Calculated properties

α-cristobalite SiO₂(101) slab with single (Q3) silanols at a coverage of 4.9 nm⁻², C atom (in C7H11HfO2; bonded to 3 H and C) of the adsorbed product of the step O-Hf(MeCp)2(OMe)* + H2O → O-Hf(MeCp)(OH)(OMe)* + MeCpH (earlier: Hf(MeCp)2Me(OMe) binds at O-H and loses Me as CH4), at a coverage of 0.61/nm² | HSE06 ΔSCF on r2SCAN+rVV10 geometries (remark: its lab check passed, but had no case like this; the product may have lower forms) | core-level C 1s binding energy (from the vacuum level of the adsorbate-free surface, calibrated to one measured line) 290.70 eV